Calculated properties

Q: What does r2SCAN give for an In atom (bonded to 6 O; 3.61 Å from the defect) at an O vacancy (charge +2; the missing O was bonded to 4 In; nearest metals In at 1.8 Å, In at 2.3 Å, In at 2.5 Å, In at 2.8 Å and Ga at 3.5 Å) in amorphous In-Ga-O with In:Ga = 2:1 (remark: such values missed their lab check, which had only other elements; a learned potential made the glass; includes a lasting rearrangement of the glass)?
A: The ¹¹⁵In quadrupole coupling C_Q (eQV_zz/h) is -129 MHz and the η (EFG) is 0.16.

Q: What does HSE06 on r²SCAN geometries give for an In atom (bonded to 5 O and 1 H; to 5 O without the defect; 2.12 Å from the defect) at an O vacancy holding one H (charge +1; as H on metal; the missing O was bonded to 3 In and 1 Zn; nearest metals In at 2.3 Å, In at 2.4 Å, In at 2.4 Å, Zn at 2.7 Å and In at 2.9 Å) in amorphous In-Zn oxide (In:Zn = 2:1) (remark: such values missed their lab check, which had only other elements; a learned potential made the glass; the structure isn't a minimum in HSE06; includes a lasting rearrangement of the glass)?
A: The ¹¹⁵In quadrupole coupling C_Q (eQV_zz/h) is -187 MHz.

Q: What does LAK on r²SCAN geometries give for an In atom (bonded to 5 O and 1 H; to 6 O without the defect; 1.94 Å from the defect) at interstitial H (charge -1; as H on metal; nearest metals In at 1.9 Å, In at 1.9 Å, In at 3.2 Å, In at 3.2 Å and In at 3.5 Å) in amorphous In-Zn-O with In:Zn = 5:1 (remark: such values missed their lab check, which had only other elements; a learned potential made the glass; usually not the lowest form at this charge; includes a lasting rearrangement of the glass; the sign means little, as η is near 1)?
A: The ¹¹⁵In quadrupole coupling C_Q (eQV_zz/h) is 244 MHz.